compound, space group, method, remark, enthalpy of formation [eV/atom], measured
Al2B2N3As, "R3m, rhombohedral", PBEsol, -, -0.73, -
RuSi2, "P4/mmm, tetragonal", WC, doubtful: it includes the strain energy of another functional's geometry, -0.46, "RuSi2 (phase not stated): formation enthalpy -16 kcal/mol, or -0.231 eV/atom (298 K)"
PdPtAuZn, "I4/mmm, tetragonal", vdW-DF2, -, -0.30, -
HgZn5Se2Te4, P3m1, r2SCAN, -, -0.55, -
Hf3Mn2Pd, "P4/mmm, tetragonal", SCAN+rVV10, doubtful: it includes the strain energy of another functional's geometry, -0.38, -
Hf2NbGa2, "P4/mbm, tetragonal", SCAN+rVV10, doubtful: it includes the strain energy of another functional's geometry, -0.52, -
Hf2FePb, "Cmcm, orthorhombic", HSE06, doubtful: it includes the strain energy of another functional's geometry, 0.03, -
In3GaAsSb3, Pm, HSE06, doubtful: it includes the strain energy of another functional's geometry, -0.25, -